Calculated properties

According to DFT-PBEsol, interstitial Hf (Hf(i)) diffusion in CaF2 (calcium difluoride) in Fm-3m, cubic (path: the lowest for long-range travel, charge +2) (remark: a rival form or path lies close; the supercell may bias an open shell's anisotropy; not checked against measurements) has a dE_m/dε for in-plane biaxial strain, (001) plane (ε > 0 in tension, min. over orientations) of -150 meV/%, a highest slope of migration energy vs. tensile biaxial strain in the (001) plane among hop orientations of -53 meV/%, a minimum strain derivative of the migration barrier over orientations, uniaxial stress along [110] (tensile strain positive) of -93 meV/% and a max. dE_m/dε over orientations (uniaxial stress ∥ [110], tensile ε > 0) of 65 meV/%.